First-principles data

Task: estimate the r2SCAN+U+rVV10 result for Mn2O2(SeO4) (C2).
Answer: density ρ 4.65 g/cm³ and E_compound − E_competing phases 103 meV atom⁻¹

Task: estimate the r2SCAN+rVV10 result for Rb2CeBr6 (Fm-3m).
Answer: density ρ 4.13 g/cm³, E_compound − E_competing phases 6 meV atom⁻¹ and E_coh per atom 3.58 eV/atom